{"compound": "Pd3PtCu4", "space_group": "P4/mmm", "system": "P4/mmm order with 33% unlike pairs", "method": "vdW-DF-cx", "DOS near EF (about ±0.4 eV) [states/eV per atom]": 1.111}
{"compound": "monoclinic FeO₂Br", "space_group": "C2/m", "method": "DFT (PBEsol)", "DOS near EF (about ±0.4 eV) [states/eV per atom]": 0.857, "highest spin moment of any atom [μB]": 3.638}
{"compound": "orthorhombic NbW₃Se₈", "space_group": "Imm2", "method": "r2SCAN+rVV10", "DOS near EF (about ±0.4 eV) [states/eV per atom]": 0.261}
{"compound": "rhombohedral Mo₆AgSe₈", "space_group": "R3̄", "method": "r2SCAN meta-GGA", "DOS near EF (about ±0.4 eV) [states/eV per atom]": 0.547}
{"compound": "Ta2Sn2S7Se", "space_group": "P3m1", "method": "TM", "DOS near EF (about ±0.4 eV) [states/eV per atom]": 0.311}
{"compound": "monoclinic Au₂Sn₂Te₃", "space_group": "P2₁/c", "system": "at the lattice parameters of Ag₂Sn₂Te₃", "method": "optB88-vdW", "DOS near EF (about ±0.4 eV) [states/eV per atom]": 0.212}
{"compound": "tetragonal Ba₂CaCu₂Tl₂O₈", "space_group": "I4/mmm", "system": "under 12 GPa", "method": "DFT (PBEsol)", "DOS near EF (about ±0.4 eV) [states/eV per atom]": 0.155}
{"compound": "trigonal ordered GeS₀.₂SeTe₀.₈", "space_group": "P3m1", "method": "r2SCAN+D3(BJ)", "DOS near EF (about ±0.4 eV) [states/eV per atom]": 0.424}
{"compound": "W6Si3C2N", "space_group": "P2", "system": "+1% biaxial strain in the (001) plane", "method": "HSE06 hybrid DFT", "DOS near EF (about ±0.4 eV) [states/eV per atom]": 0.332, "energy relative to the unstrained structure [meV/atom]": 3.675, "half-trace of the in-plane stress tensor (compression negative) [GPa]": 4.563}
{"compound": "V4GaS8", "space_group": "F-43m", "system": "+1.5% biaxial strain in the (001) plane", "method": "WC", "DOS near EF (about ±0.4 eV) [states/eV per atom]": 0.669}
{"compound": "rhombohedral NpNi₂", "space_group": "R3̄m", "method": "r2SCAN meta-GGA", "DOS near EF (about ±0.4 eV) [states/eV per atom]": 1.147, "highest spin moment of any atom [μB]": 3.313}
{"compound": "In5AlAs3Sb3", "space_group": "Amm2", "method": "HSE03", "DOS near EF (about ±0.4 eV) [states/eV per atom]": 0.299}